Computed values

Q: What does ωB97X-D3(BJ) give for gaseous SnMe(SiH3) (name: methyl(silyl)tin)?
A: The Hirshfeld charge on the Sn atom is 0.28 e, the Hirshfeld charge on the methyl ligand is -0.15 e and the Hirshfeld charge on the silyl ligand is -0.12 e.

Task: estimate the ωB97X-D3(BJ) result for gaseous SnMe3(OPh)⁺ (doublet, cation of: trimethyl(phenoxo)tin).
Answer: Hirshfeld charge on the Sn atom 0.65 e, least positive Hirshfeld charge on one methyl ligand -0.04 e, most positive Hirshfeld charge on one methyl ligand -0.02 e, Hirshfeld charge on the phenoxo ligand 0.44 e, Hirshfeld spin population on the Sn atom 0.01 and Hirshfeld spin population on each methyl ligand 0

Task: estimate the ωB97X-D3(BJ) result for gaseous SnH(CF3) (name: hydrido(trifluoromethyl)tin).
Answer: Hirshfeld charge on the Sn atom 0.39 e, Hirshfeld charge on the H atom -0.12 e and Hirshfeld charge on the trifluoromethyl ligand -0.27 e

Task: estimate the ωB97X-D3(BJ) result for gaseous SnMe3(NHtBu) (name: (tert-butylamido)trimethyltin).
Answer: Hirshfeld charge on the Sn atom 0.54 e, Hirshfeld charge on each methyl ligand -0.12 e and Hirshfeld charge on the tert-butylamido ligand -0.17 e

Task: estimate the ωB97X-D3(BJ) result for gaseous SnMe2Br2⁻ (doublet, anion of: dibromodimethyltin).
Answer: Hirshfeld charge on the Sn atom 0.27 e, Hirshfeld charge on each methyl ligand -0.20 e, Hirshfeld charge on each Br atom -0.43 e, Hirshfeld spin population on the Sn atom 0.55, Hirshfeld spin population on each methyl ligand 0.07 and Hirshfeld spin population on each Br atom 0.15

Task: estimate the ωB97X-D3(BJ) result for gaseous SnCl4(PMe3)⁺ (doublet, in loosely held pieces, cation of: tetrachloro(trimethylphosphine)tin).
Answer: Hirshfeld charge on the Sn atom 0.57 e, least positive Hirshfeld charge on one Cl atom -0.11 e, most positive Hirshfeld charge on one Cl atom -0.07 e, Hirshfeld spin population on the Sn atom 0.02, lowest Hirshfeld spin population on one Cl atom 0.00 and highest Hirshfeld spin population on one Cl atom 0.03

Q: What does ωB97X-D3(BJ) give for gaseous SnF(OH)3 (name: fluorotrihydroxotin)?
A: The Hirshfeld charge on the Sn atom is 0.85 e, the Hirshfeld charge on the F atom is -0.30 e and the Hirshfeld charge on each hydroxo ligand is -0.18 e.

Q: What does ωB97X-D3(BJ) give for gaseous Sn(NCO)4⁺ (doublet, cation of: tetrakis(isocyanato)tin)?
A: The Hirshfeld charge on the Sn atom is 0.95 e, the least positive Hirshfeld charge on one isocyanato ligand is -0.10 e, the most positive Hirshfeld charge on one isocyanato ligand is 0.38 e, the Hirshfeld spin population on the Sn atom is 0.02, the lowest Hirshfeld spin population on one isocyanato ligand is 0.00 and the highest Hirshfeld spin population on one isocyanato ligand is 0.96.

Task: estimate the ωB97X-D3(BJ) result for gaseous SnHF (name: fluorohydridotin).
Answer: Hirshfeld charge on the Sn atom 0.47 e, Hirshfeld charge on the H atom -0.14 e and Hirshfeld charge on the F atom -0.33 e

Q: What does ωB97X-D3(BJ) give for gaseous SnMe⁻ (triplet, anion of: methyltin)?
A: The Hirshfeld charge on the Sn atom is -0.64 e, the Hirshfeld charge on the methyl ligand is -0.36 e, the Hirshfeld spin population on the Sn atom is 1.86 and the Hirshfeld spin population on the methyl ligand is 0.14.

Q: What does ωB97X-D3(BJ) give for gaseous SnH3(SiMe3)⁻ (doublet, anion of: trihydrido(trimethylsilyl)tin) (remark: the ion is at best metastable)?
A: The Hirshfeld charge on the Sn atom is -0.11 e, the least positive Hirshfeld charge on one lone H on the central Sn is -0.20 e, the most positive Hirshfeld charge on one lone H on the central Sn is -0.16 e, the Hirshfeld charge on the trimethylsilyl ligand is -0.36 e, the Hirshfeld spin population on the Sn atom is 0.41 and the lowest Hirshfeld spin population on one lone H on the central Sn is 0.00.

Q: What does ωB97X-D3(BJ) give for gaseous SnCl4⁺ (doublet, cation of: tin tetrachloride)?
A: The Hirshfeld charge on the Sn atom is 0.70 e, the least positive Hirshfeld charge on one Cl atom is 0.01 e, the most positive Hirshfeld charge on one Cl atom is 0.14 e, the Hirshfeld spin population on the Sn atom is 0.01, the lowest Hirshfeld spin population on one Cl atom is 0.00 and the highest Hirshfeld spin population on one Cl atom is 0.50.

Task: estimate the ωB97X-D3(BJ) result for gaseous Sn(OH)2⁻ (doublet, anion of: dihydroxotin).
Answer: Hirshfeld charge on the Sn atom -0.21 e, Hirshfeld charge on each hydroxo ligand -0.39 e, Hirshfeld spin population on the Sn atom 0.90 and Hirshfeld spin population on each hydroxo ligand 0.05

Q: What does ωB97X-D3(BJ) give for gaseous Sn(O2CH)⁻ (triplet, rearranged, anion of: (formato)tin)?
A: The Hirshfeld charge on the Sn atom is -0.42 e and the Hirshfeld spin population on the Sn atom is 1.90.

Q: What does ωB97X-D3(BJ) give for gaseous SnCl2(PMe3)⁻ (doublet, anion of: dichloro(trimethylphosphine)tin)?
A: The Hirshfeld charge on the Sn atom is -0.06 e, the least positive Hirshfeld charge on one Cl atom is -0.52 e, the most positive Hirshfeld charge on one Cl atom is -0.49 e, the Hirshfeld charge on the trimethylphosphine ligand is 0.08 e, the Hirshfeld spin population on the Sn atom is 0.80 and the lowest Hirshfeld spin population on one Cl atom is 0.03.

Task: estimate the ωB97X-D3(BJ) result for gaseous Sn(GeH3)Cl3⁻ (doublet, anion of: trichloro(germyl)tin).
Answer: Hirshfeld charge on the Sn atom 0.24 e, Hirshfeld charge on the germyl ligand -0.16 e, least positive Hirshfeld charge on one Cl atom -0.39 e, most positive Hirshfeld charge on one Cl atom -0.31 e, Hirshfeld spin population on the Sn atom 0.48 and Hirshfeld spin population on the germyl ligand 0.11

Q: What does ωB97X-D3(BJ) give for gaseous SnCl3 (name: tin trichloride)?
A: The Hirshfeld charge on the Sn atom is 0.51 e, the Hirshfeld charge on each Cl atom is -0.17 e, the Hirshfeld spin population on the Sn atom is 0.58 and the Hirshfeld spin population on each Cl atom is 0.14.

Q: What does ωB97X-D3(BJ) give for gaseous SnI4 (name: tin tetraiodide)?
A: The Hirshfeld charge on the Sn atom is 0.29 e and the Hirshfeld charge on each I atom is -0.07 e.

Task: estimate the ωB97X-D3(BJ) result for gaseous Sn(OH)(OiPr)⁺ (doublet, cation of: hydroxo(isopropoxo)tin).
Answer: Hirshfeld charge on the Sn atom 0.78 e, Hirshfeld charge on the hydroxo ligand -0.17 e, Hirshfeld charge on the isopropoxo ligand 0.39 e, Hirshfeld spin population on the Sn atom 0.01, Hirshfeld spin population on the hydroxo ligand 0.01 and Hirshfeld spin population on the isopropoxo ligand 0.98

Q: What does ωB97X-D3(BJ) give for gaseous SnMe2I2⁺ (doublet, rearranged, cation of: diiododimethyltin)?
A: The Hirshfeld charge on the Sn atom is 0.57 e, the Hirshfeld charge on each I atom is 0.17 e, the Hirshfeld spin population on the Sn atom is 0.01 and the Hirshfeld spin population on each I atom is 0.50.

Task: estimate the ωB97X-D3(BJ) result for gaseous SnH2(OMe) (name: dihydrido(methoxo)tin).
Answer: Hirshfeld charge on the Sn atom 0.40 e, least positive Hirshfeld charge on one lone H on the central Sn -0.09 e, most positive Hirshfeld charge on one lone H on the central Sn -0.08 e, Hirshfeld charge on the methoxo ligand -0.24 e, Hirshfeld spin population on the Sn atom 0.71 and Hirshfeld spin population on each lone H on the central Sn 0.09

Task: estimate the ωB97X-D3(BJ) result for gaseous Sn(OH)3 (name: trihydroxotin).
Answer: Hirshfeld charge on the Sn atom 0.64 e, Hirshfeld charge on each hydroxo ligand -0.21 e, Hirshfeld spin population on the Sn atom 0.60 and Hirshfeld spin population on each hydroxo ligand 0.13

Q: What does ωB97X-D3(BJ) give for gaseous SnMe4⁺ (doublet, cation of: tetramethyltin)?
A: The Hirshfeld charge on the Sn atom is 0.68 e, the least positive Hirshfeld charge on one methyl ligand is 0.01 e, the most positive Hirshfeld charge on one methyl ligand is 0.28 e, the Hirshfeld spin population on the Sn atom is 0.16, the lowest Hirshfeld spin population on one methyl ligand is 0.03 and the highest Hirshfeld spin population on one methyl ligand is 0.75.

Task: estimate the ωB97X-D3(BJ) result for gaseous Sn(NH2)4 (name: tetraamidotin).
Answer: Hirshfeld charge on the Sn atom 0.68 e and Hirshfeld charge on each amido ligand -0.17 e

Q: What does ωB97X-D3(BJ) give for gaseous SnCp⁺ (singlet, cation of: (cyclopentadienyl)tin)?
A: The Hirshfeld charge on the Sn atom is 0.70 e and the Hirshfeld charge on the cyclopentadienyl ligand is 0.30 e.

Q: What does ωB97X-D3(BJ) give for gaseous SnH2(iPr) (name: dihydrido(isopropyl)tin)?
A: The Hirshfeld charge on the Sn atom is 0.26 e, the Hirshfeld charge on each lone H on the central Sn is -0.10 e, the Hirshfeld charge on the isopropyl ligand is -0.06 e, the Hirshfeld spin population on the Sn atom is 0.77, the Hirshfeld spin population on each lone H on the central Sn is 0.05 and the Hirshfeld spin population on the isopropyl ligand is 0.12.

Task: estimate the ωB97X-D3(BJ) result for gaseous SnCl2(NH2)2 (name: diamidodichlorotin).
Answer: Hirshfeld charge on the Sn atom 0.63 e, Hirshfeld charge on each Cl atom -0.20 e and Hirshfeld charge on each amido ligand -0.11 e

Task: estimate the ωB97X-D3(BJ) result for gaseous SnMe2Cl2⁻ (doublet, anion of: dichlorodimethyltin).
Answer: Hirshfeld charge on the Sn atom 0.29 e, Hirshfeld charge on each methyl ligand -0.20 e, Hirshfeld charge on each Cl atom -0.45 e, Hirshfeld spin population on the Sn atom 0.58, Hirshfeld spin population on each methyl ligand 0.08 and Hirshfeld spin population on each Cl atom 0.13

Q: What does ωB97X-D3(BJ) give for gaseous SnEt2⁻ (doublet, anion of: diethyltin)?
A: The Hirshfeld charge on the Sn atom is -0.30 e, the Hirshfeld charge on each ethyl ligand is -0.35 e, the Hirshfeld spin population on the Sn atom is 0.84 and the Hirshfeld spin population on each ethyl ligand is 0.08.

Q: What does ωB97X-D3(BJ) give for gaseous SnCl2(NHMe2)⁺ (doublet, cation of: dichloro(dimethylamine)tin)?
A: The Hirshfeld charge on the Sn atom is 0.65 e, the Hirshfeld charge on each Cl atom is -0.08 e, the Hirshfeld charge on the dimethylamine ligand is 0.51 e, the Hirshfeld spin population on the Sn atom is 0.59, the Hirshfeld spin population on each Cl atom is 0.15 and the Hirshfeld spin population on the dimethylamine ligand is 0.1.

Q: What does ωB97X-D3(BJ) give for gaseous Sn(OH)3⁺ (singlet, cation of: trihydroxotin)?
A: The Hirshfeld charge on the Sn atom is 1.15 e and the Hirshfeld charge on each hydroxo ligand is -0.05 e.

Task: estimate the ωB97X-D3(BJ) result for gaseous Sn(NH2)3⁺ (singlet, cation of: triamidotin) (remark: a structure keeps a stray imaginary mode).
Answer: Hirshfeld charge on the Sn atom 0.96 e and Hirshfeld charge on each amido ligand 0.01 e